Computed values

[DFT (PBEsol)] monoclinic In4Bi3PS4 (space group No. 8): average distance from the Bi site to its first coordination shell = 3.012 Å
[r²SCAN+D3(BJ)] monoclinic Bi2STe2 (space group No. 8): average distance from the Bi site to its first coordination shell = 2.942 Å
[rev-vdW-DF2] monoclinic LiBiS (space group No. 11): average distance from the Bi site to its first coordination shell = 2.571 Å
[r2SCAN meta-GGA] monoclinic Ni2Cu4SnBi7 (space group No. 6): average distance from the Bi site to its first coordination shell = 2.922 Å
[HSE06 hybrid DFT] monoclinic Bi2OS2 (space group No. 14): average distance from the Bi site to its first coordination shell = 2.365 Å